First-principles data

| formula | space group | theory | result |
|---|---|---|---|
| Ti₅Nb₅Mo₂ | C2/m | r²SCAN | mean Ti Bader volume 12.5 Å3; mean Nb Bader volume 20.6 Å3; mean Mo Bader volume 20.4 Å3 |
| LaInGa | P3m1 | r²SCAN | mean La Bader volume 25.3 Å3; mean In Bader volume 29.6 Å3; mean Ga Bader volume 25.9 Å3 |